Q: What does r²SCAN+rVV10 with HSE06 band edges give for a cubic RbF(100)/cubic ZnSe(110) junction, coincidence cell 2?
A: The valence offset (film less substrate) is -1.33 eV and the conduction offset (film less substrate) is 4.07 eV.

Q: What does r²SCAN+rVV10 with HSE06 band edges give for Fm-3m BaF2(111) on I4/mcm KInTe2(100)?
A: The valence offset (film less substrate) is -4.16 eV and the conduction offset (film less substrate) is 3.06 eV.

Task: estimate the r²SCAN+rVV10 with HSE06 band edges result for a monoclinic Ca3WO6(010)/tetragonal CuInS2(110) junction.
Answer: valence offset (film less substrate) -2.49 eV and conduction offset (film less substrate) 0.937 eV

Q: What does r²SCAN+rVV10 with HSE06 band edges give for Fm-3m CaF2(111) on P4mm BaTiO3(100)?
A: The valence offset (film less substrate) is -2.77 eV and the conduction offset (film less substrate) is 3.44 eV.

Task: estimate the r²SCAN+rVV10 with HSE06 band edges result for a cubic AlP(110)/hexagonal WSe2(0001) junction.
Answer: valence offset (film less substrate) -1.30 eV and conduction offset (film less substrate) -0.451 eV

Task: estimate the r²SCAN+rVV10 with HSE06 band edges result for a trigonal MgBr2(0001)/rhombohedral CsICl2(12-32) junction.
Answer: valence offset (film less substrate) -1.42 eV and conduction offset (film less substrate) 0.830 eV

Task: estimate the r²SCAN+rVV10 with HSE06 band edges result for a cubic BeSe(110)/hexagonal CdS(11-20) junction.
Answer: valence offset (film less substrate) 0.922 eV and conduction offset (film less substrate) 2.07 eV

Q: What does r²SCAN+rVV10 with HSE06 band edges give for a hexagonal AlN(10-10)/rhombohedral AgScO2(01-12) junction?
A: The valence offset (film less substrate) is -0.423 eV and the conduction offset (film less substrate) is 1.70 eV.

Q: What does r²SCAN+rVV10 with HSE06 band edges give for a cubic KCl(100)/tetragonal CaGeN2(100) junction?
A: The valence offset (film less substrate) is -3.02 eV and the conduction offset (film less substrate) is -0.437 eV.

Q: What does r²SCAN+rVV10 with HSE06 band edges give for a tetragonal BaTiO3(110)/tetragonal Ba3In2O6(001) junction?
A: The valence offset (film less substrate) is -0.973 eV and the conduction offset (film less substrate) is 0.195 eV.

Q: What does r²SCAN+rVV10 with HSE06 band edges give for a cubic BaF2(111)/cubic Xe(111) junction, coincidence cell 3?
A: The valence offset (film less substrate) is -1.00 eV and the conduction offset (film less substrate) is 0.865 eV.

Task: estimate the r²SCAN+rVV10 with HSE06 band edges result for a tetragonal MgF2(101)/cubic SrN2O6(111) junction, coincidence cell 2.
Answer: valence offset (film less substrate) -1.70 eV and conduction offset (film less substrate) 2.15 eV

Task: estimate the r²SCAN+rVV10 with HSE06 band edges result for a cubic Na2Te(111)/orthorhombic SnS(100) junction.
Answer: valence offset (film less substrate) -0.366 eV and conduction offset (film less substrate) 1.12 eV

Q: What does r²SCAN+rVV10 with HSE06 band edges give for F-43m ZnSe(110) on Pbam Bi2Al4O9(100), fit 2?
A: The valence offset (film less substrate) is 1.56 eV and the conduction offset (film less substrate) is 0.0412 eV.

Q: What does r²SCAN+rVV10 with HSE06 band edges give for P63mc ZnO(11-20) on F-43m GaP(100)?
A: The valence offset (film less substrate) is -1.46 eV and the conduction offset (film less substrate) is -1.15 eV.

Q: What does r²SCAN+rVV10 with HSE06 band edges give for I-42d AgInS2(101) on F-43m CdSe(110)?
A: The valence offset (film less substrate) is 0.203 eV and the conduction offset (film less substrate) is 0.266 eV.

Q: What does r²SCAN+rVV10 with HSE06 band edges give for a cubic BaF2(111)/cubic InP(111)B junction, coincidence cell 2?
A: The valence offset (film less substrate) is -4.66 eV and the conduction offset (film less substrate) is 2.80 eV.

Task: estimate the r²SCAN+rVV10 with HSE06 band edges result for a cubic BaZrO3(100)/tetragonal Ba3In2O6(001) junction.
Answer: valence offset (film less substrate) -0.529 eV and conduction offset (film less substrate) 2.03 eV

Task: estimate the r²SCAN+rVV10 with HSE06 band edges result for a cubic GaP(110)/orthorhombic YScO3(100) junction.
Answer: valence offset (film less substrate) 2.67 eV and conduction offset (film less substrate) -1.42 eV

Q: What does r²SCAN+rVV10 with HSE06 band edges give for a trigonal La2O3(0001)/cubic CeO2(111) junction?
A: The valence offset (film less substrate) is -0.245 eV and the conduction offset (film less substrate) is 1.55 eV.

Q: What does r²SCAN+rVV10 with HSE06 band edges give for a cubic CaO(100)/cubic BaZrO3(100) junction?
A: The valence offset (film less substrate) is 0.391 eV and the conduction offset (film less substrate) is 1.02 eV.

Task: estimate the r²SCAN+rVV10 with HSE06 band edges result for a cubic ZnSe(110)/SiO2(100) [P41212] junction.
Answer: valence offset (film less substrate) 2.32 eV and conduction offset (film less substrate) -2.89 eV

Task: estimate the r²SCAN+rVV10 with HSE06 band edges result for a cubic YPtSb(110)/tetragonal CdZnTe2(100) [zincblende (110)] junction.
Answer: valence offset (film less substrate) 1.66 eV and conduction offset (film less substrate) 0.769 eV

Task: estimate the r²SCAN+rVV10 with HSE06 band edges result for a cubic KF(100)/tetragonal Bi2O2Se(101) junction.
Answer: valence offset (film less substrate) -3.73 eV and conduction offset (film less substrate) 3.72 eV